We ran r2SCAN+rVV10 on the ligand transfer F* + Zn(C2H5)2 → C2H5* + ZnF(C2H5), which hands C2H5 to a top Al atom (originally bonded to 5 F) on α-AlF3(01-12) at its fivefold site (1.92 nm² cell) (remark: not checked against measurements; the product has a lower form) and found that its reaction energy (from the separated reactants to the separated products) is 1.75 eV and its desorption energy of the gaseous product is 2.55 eV.

We ran r2SCAN+rVV10//rev-vdW-DF2 on BH3(ads) → BH2(ads) + H(ads) on Mo(321) at a (CH3)3CN precoverage of 3.0 nm⁻² (simulation cell of 1.67 nm² in the surface plane) (remark: not checked against measurements; the layer rearranges into a lower form than its reference; the layer has a lower arrangement that the search missed; the search may have missed a lower arrangement of the layer) and found that its reaction energy (each species adsorbed separately) is -0.77 eV.

We ran rev-vdW-DF2 on SiF4(a) → SiF3(a) + F(a) on the Si-terminated (110) face of Mo5Si3 (remark: not checked against measurements) and found that its reaction energy (each species adsorbed separately) is -0.46 eV.

We ran rev-vdW-DF2 on splitting of SiICH2CHCH2* into CH2CHCH2* + SiI* on the mixed cobalt/silicon-terminated CoSi2(110) surface (remark: not checked against measurements; the surface itself rearranges) and found that its reaction energy (each species adsorbed separately) is 0.02 eV.

When the reaction Si-O + NH3 → Si-NH2 + H-O of one molecule with one Si-O bond in amorphous Hf2Si2O5N2 (at one 1.61 Å bond picked for a low transition state, with the attacked Si bonded to 3 O and 1 N, and the leaving O to 1 Si and 1 Hf at an angle of 166° to the bond) is calculated with r2SCAN+rVV10 (remark: this method missed its lab check on reaction energies; a learned potential made the glass; other bonds change too; the search is unsure in glasses with a metal; the attacked bond doesn't fully break), the reaction energy (from the free gas and the empty glass, negative if favourable) is 0.33 eV.

When the splitting of surface-bound SiH3CH3 into surface-bound SiH2CH3 and one hydrogen adatom on the Si termination of C54-TiSi2(111) precovered with C6H6 at an areal density of 1.7 nm⁻² (simulation cell of 1.82 nm² in the surface plane) is calculated with RPBE//rev-vdW-DF2 (remark: not checked against measurements; an adsorbed state may be short-lived), the reaction energy (each species adsorbed separately) is -0.40 eV.

We ran rev-vdW-DF2 on the reaction Al(CH3)I2* → Al(CH3)I* + I* on Al/Cu-terminated η2-CuAl(001) (axes b < c < a) (remark: this method puts whole depositions too far uphill) and found that its reaction energy (each species adsorbed separately) is 0.12 eV.

When the reaction O-AlEt2* + OH → O-AlEt(OH)* + Et (ligand's substitution by a radical; following O-H* + AlEt3 → O-AlEt2* + C2H6; the grafted Al is bonded to one O and one OH of the surface) on hydroxylated α-Al2O3(0001) surface (15.3 bridging OH nm⁻²) (1.37 nm² slab cell) is calculated with HSE06-D3(BJ)//r2SCAN+rVV10 (remark: not checked against measurements), the reaction energy (from the separated reactants to the separated products) is -2.41 eV.

When the reaction CCCC(CF3)O* → CCCC(CF2)O* + F* on Al/Cu-terminated θ-CuAl2(101) is calculated with optB88-vdW//rev-vdW-DF2 (remark: not checked against measurements; the surface itself rearranges), the reaction energy (each species adsorbed separately) is -1.15 eV.

When the reaction Rh(Cp)* → Rh* + (Cp)* on Rh(100) is calculated with r2SCAN+rVV10//rev-vdW-DF2 (remark: this method puts whole depositions too far uphill), the reaction energy (each species adsorbed separately) is -0.52 eV.

We ran ωB97M-V//r2SCAN+rVV10 on the ligand transfer F* + TiCl4 → Cl* + TiFCl3, which hands Cl to a top Ga atom (originally bonded to 5 F) on amorphous GaF3 (a-GaF3) (lateral cell area of 1.39 nm²) (remark: not checked against measurements; one site of one small amorphous model) and found that its reaction energy (from the separated reactants to the separated products) is -0.64 eV, its reaction energy (from the separated reactants to the adsorbed products, before desorption) is -1.19 eV and its desorption energy of the gaseous product is 0.54 eV.

We ran optB88-vdW//rev-vdW-DF2 on CF* → C* + F* on C-precovered Ru(0001) (3.9 C atoms/nm²) (simulation cell of 1.02 nm² in the surface plane) (remark: not checked against measurements; the layer rearranges into a higher form than its reference, and a lower one may exist; the search may have missed a lower arrangement of the layer) and found that its reaction energy (each species adsorbed separately) is 0.28 eV.

When the breakup of surface-bound SiH3Br into an adsorbed SiH2Br fragment and one hydrogen adatom on the scandium/silicon-terminated (010) face of ScSi (c the shortest axis, b the longest) is calculated with rev-vdW-DF2 (remark: not checked against measurements; a bond is so stretched that an adsorbate may be little more than its pieces), the reaction energy (each species adsorbed separately) is -0.67 eV.

When the reaction O-H* + O-SnMe3* → (O)2SnMe2* + CH4 (later ligand exchange; following O-H* + SnMe4 → O-SnMe3* + CH4; the grafted Sn is bonded to one O of the surface) on a-SiO2 (4.1 OH/nm²) (periodic cell with a 1.45 nm² cross section) is calculated with HSE06-D3(BJ)//r2SCAN+rVV10 with a CCSD(T) cluster correction (remark: not checked against measurements; may be largely strain; one patch of a glass that a learned potential made), the reaction energy (to the separated products) is -0.26 eV, the reaction energy (to the adsorbed products, before desorption) is -0.49 eV and the desorption energy of the gaseous product is 0.23 eV.

We ran rev-vdW-DF2 on SiFI2* → SiFI* + I* on the Mo/Si-terminated (110) surface of tetragonal MoSi2 (remark: not checked against measurements) and found that its reaction energy (each species adsorbed separately) is 0.25 eV.

When the reaction I* + H* → HI(g) (recombinative desorption) at facing atoms of two dimer rows (Ge-I and Sn-H) on H-terminated Ge(001)-(2×1) except at the reaction site (2.56 nm² slab cell) is calculated with HSE06-D3(BJ)//r2SCAN+rVV10 (remark: not checked against measurements; its electronic state is in doubt), the reaction energy (to the separated products) is 2.53 eV and the desorption energy of the gaseous product is 0.40 eV.

We ran r2SCAN on r2SCAN+rVV10 geometries on the reaction Hf-O + H2S → Hf-SH + H-O of one molecule with one Hf-O bond in HfSiO4 in non-crystalline form (lowest identified by screening such bonds) (remark: the same calculation in r2SCAN+rVV10 missed its lab check on reaction energies; a learned potential made the glass; the search is unsure in glasses with a metal; the attacked bond doesn't fully break) and found that its reaction energy (from the free gas and the empty glass, negative if favourable) is -0.73 eV.

When the reaction S-S + HCl → S-Cl + H-S of one molecule with one S-S bond in GeS2 in non-crystalline form (d(S–S) = 2.05 Å, site selected for a low-lying TS, attacked S (1 S + 1 Ge), leaving S (1 S + 1 Ge, at 100° to the bond)) is calculated with rev-vdW-DF2 on r2SCAN+rVV10 geometries (remark: the same calculation in r2SCAN+rVV10 missed its lab check on reaction energies; a learned potential made the glass; the attacked bond doesn't fully break), the reaction energy (from the free gas and the empty glass, negative if favourable) is 0.80 eV.

When the reaction SiCl3* → SiCl2* + Cl* (further dissociation; following Si2Cl6 → SiCl3* + SiCl3*; the grafted Si is bonded to one O of the surface; SiCl3 = trichlorosilyl) on clean anatase TiO2(101) surface (1.16 nm² slab cell) is calculated with RPBE//r2SCAN+rVV10 (remark: not checked against measurements; other bonds change too; the initial surface has a lower form), the reaction energy is -1.24 eV.

We ran rev-vdW-DF2 on CCCH2O(ads) → CH2CC(ads) + O(ads) on the Ir(100) surface (remark: not checked against measurements) and found that its reaction energy (each species adsorbed separately) is -0.55 eV.

When the reaction Si-N + HCl → Si-Cl + H-N of one molecule with one Si-N bond in Si4O5N2 in non-crystalline form (3 typical bonds, averaged) is calculated with r2SCAN on r2SCAN+rVV10 geometries (remark: the same calculation in r2SCAN+rVV10 missed its lab check on reaction energies; a learned potential made the glass; many such bonds gave no path; at some sites the attacked bond doesn't fully break), the reaction energy (from the free gas and the empty glass, negative if favourable) is 1.18 eV.

We ran rev-vdW-DF2 on r2SCAN+rVV10 geometries on the reaction Ta-N + HCl → Ta-Cl + H-N of one molecule with one Ta-N bond in Ta3N5 in non-crystalline form (one typical site: 2.12 Å bond, attacked Ta with 6 N neighbors, leaving N with 4 Ta neighbors, angles to the bond 88°, 99° and 171°) (remark: the same calculation in r2SCAN+rVV10 missed its lab check on reaction energies; a learned potential made the glass; other bonds change too; the search is unsure in glasses with a metal; the molecule splits at another bond first; the attacked bond doesn't fully break) and found that its reaction energy (from the free gas and the empty glass, negative if favourable) is 1.56 eV.

We ran optB88-vdW//rev-vdW-DF2 on the reaction AlHI* → AlH* + I* on Al-terminated D023-ZrAl3(110) (remark: this method puts whole depositions too far uphill) and found that its reaction energy (each species adsorbed separately) is -0.11 eV.

When the reaction TaCp2(NH)* → TaCp2N* + H* on N-terminated ε-TaN(10-11) is calculated with RPBE//rev-vdW-DF2 (remark: this method puts whole depositions too far uphill; an adsorbate's ring lies on the surface, and has nearly left its metal), the reaction energy (each species adsorbed separately) is -0.80 eV.

When SiH3CH3* → CH3* + SiH3* on NbSi2(10-12) with Si termination and a CH3O precoverage of 7.8 per nm² (simulation cell of 1.53 nm² in the surface plane) is calculated with rev-vdW-DF2 (remark: not checked against measurements; the surface itself rearranges; an adsorbed state may be short-lived; the layer rearranges into a higher form than its reference, and a lower one may exist), the reaction energy (each species adsorbed separately) is 0.83 eV.

When the reaction Ti(cyclo[CCHCHCHCH])(CH3)2(Cp)* → Ti(CH3)2(Cp)* + cyclo[CCHCHCHCH]* on Si-terminated TiSi(210) (axes b < c < a) is calculated with rev-vdW-DF2 (remark: this method puts whole depositions too far uphill; an adsorbate's ring lies on the surface, and has nearly left its metal), the reaction energy (each species adsorbed separately) is -0.74 eV.

We ran RPBE//r2SCAN+rVV10 on the etch step (*Si)SiBr3 + Br(g) → *Si• + SiBr4(g) (Br• breaking the last Si-Si back bond; once the site has reacted with 2 HBr) on Si(100)-(2×1), with one H on each dimer atom (1.18 nm² cell) (remark: not checked against measurements; the path was followed in a higher electronic state; without the halogen atom's spin-orbit coupling) and found that its reaction energy (from the separated reactants to the adsorbed products, before desorption) is -2.30 eV.

We ran r2SCAN+rVV10 on the etch step (*Ge)GeF3 → *GeF + GeF2(g) (GeF2 leaving) on (111) surface of germanium with every outermost atom terminated by a single hydrogen atom (periodic slab with a lateral area of 1.25 nm²) (remark: this method missed its lab check on desorption) and found that its reaction energy (to the separated products) is 1.21 eV.

When the reaction Si-O + HBr → Si-Br + H-O of one molecule with one Si-O bond in Si28B6P4O75 glass (a borophosphosilicate with Si, B and P in the atomic proportions 14:3:2) (attack on Si bonded to 4 O, cleaving one typical 1.61 Å bond to O that bridges 2 Si at 150°) is calculated with r2SCAN+rVV10 (remark: this method missed its lab check on reaction energies; the glass is a bond-switching model), the reaction energy (from the free gas and the empty glass, negative if favourable) is 1.14 eV.

When the reaction Si-O + HCl → Si-Cl + H-O of one molecule with one Si-O bond in amorphous MgSiO3 (at one 1.62 Å bond picked for a low product, with the attacked Si bonded to 4 O, and the leaving O to 1 Si and 2 Mg at angles of 93° and 145° to the bond) is calculated with rev-vdW-DF2 on r2SCAN+rVV10 geometries (remark: the same calculation in r2SCAN+rVV10 missed its lab check on reaction energies; a learned potential made the glass; other bonds change too; the search is unsure in glasses with a metal; the molecule splits at another bond first), the reaction energy (from the free gas and the empty glass, negative if favourable) is 0.46 eV.

We ran r2SCAN+rVV10//rev-vdW-DF2 on the reaction Hf(N(CH3)2)4(NH2)* → Hf(N(CH3)2)4(NH)* + H* on Hf/N-terminated HfN(100) (remark: this method puts whole depositions too far uphill) and found that its reaction energy (each species adsorbed separately) is -0.82 eV.

When the ligand transfer F* + NbCl5 → Cl* + NbFCl4, which hands Cl to a top Hf atom (originally bonded to 5 F and 3 O) on fluorinated (-111) facet of m-HfO2 carrying 18.3 F per square nanometre (lateral cell area of 1.31 nm²) is calculated with rev-vdW-DF2//r2SCAN+rVV10 (remark: not checked against measurements; the product has a lower form; the starting site has a lower form; the surface is metastable, as it has a lower form), the reaction energy (from the most strongly bound state found to the separated products) is 1.37 eV.